Calculated properties

AgCsF2 [P4/mmm]
functional: PBE
electron effective mass: 0.46 electron masses

SnSi2Ge3 [Cc]
functional: PBE
remark: doubtful
electron effective mass: 0.13 electron masses

HfSiC2 [P3m1], -1.5% biaxial strain in the (11-20) plane, other dimensions held
functional: PBE+SOC
remark: doubtful
electron effective mass: 0.53 electron masses

HfGe4SiN8 [C2/m]
functional: PBE
electron effective mass: 0.22 electron masses

NaKH2Te2 [Pm], +2.4% uniaxial deformation along [010]
functional: WC
electron effective mass: 0.30 electron masses

tetragonal ZrOS [P4/nmm], +1.5% biaxial strain in the (001) plane, other dimensions held
functional: r2SCAN
electron effective mass: 0.46 electron masses

Ti3GeO8 [P3m1], +2% biaxial strain in (11-20), no Poisson relaxation
functional: optB88-vdW
electron effective mass: 1.40 electron masses

BiPb2ScO6 [Pmm2]
functional: r2SCAN
remark: doubtful: the gap is so narrow that the bands may be inverted
electron effective mass: 0.56 electron masses

Mg2GeSiO6 [R3], +1% biaxial strain in (0001), no Poisson relaxation
functional: PBE
electron effective mass: 0.39 electron masses

Cu3CsS2 [P-3m1], -4.5% uniaxial deformation along [1-100]
functional: PBE
remark: doubtful
electron effective mass: 0.48 electron masses

PbHg4S5 [Imm2], +2% biaxial strain in the (100) plane
functional: LDA
electron effective mass: 0.41 electron masses

PI3 [R-3], at 4 GPa
functional: r²SCAN+D3(BJ)
electron effective mass: 0.41 electron masses

AlGa2As3 [I-4m2]
functional: PBEsol
electron effective mass: 0.05 electron masses

InYBa2Se5 [Cmc21], +1% biaxial strain in (001), no Poisson relaxation
functional: r2SCAN
electron effective mass: 0.25 electron masses

Zn2CdTe3 [P63mc]
functional: PBE+D3(BJ)
electron effective mass: 0.08 electron masses

Al3As2Sb [Cm]
functional: r2SCAN
remark: doubtful
electron effective mass: 0.33 electron masses

In3PAs2 [P3m1]
functional: rSCAN
electron effective mass: 0.02 electron masses

W2Mo2S3Se5 [Pm], -1.2% biaxial strain in the (001) plane
functional: GFN1-xTB (tight binding)
electron effective mass: 0.74 electron masses

MoSSe [Cm], -2.4% biaxial strain parallel to (100)
functional: GFN1-xTB (tight binding)
remark: doubtful
electron effective mass: 0.89 electron masses

SnGeSi2O8 [C2], +2.4% biaxial strain parallel to (100)
functional: PBEsol
electron effective mass: 0.66 electron masses

Y3BiO4Se2 [Amm2], +1% biaxial strain in the (010) plane
functional: r2SCAN
electron effective mass: 0.96 electron masses

AgP2 [P21/c], +2% biaxial strain in the (001) plane
functional: PBEsol+D3
remark: doubtful
electron effective mass: 0.35 electron masses

2H-tungsten diselenide [P63/mmc], +1% biaxial strain parallel to (0001)
functional: PBE+D3(BJ)
electron effective mass: 0.48 electron masses

monoclinic rubidium molybdate
functional: PBE
remark: doubtful
electron effective mass: 2.09 electron masses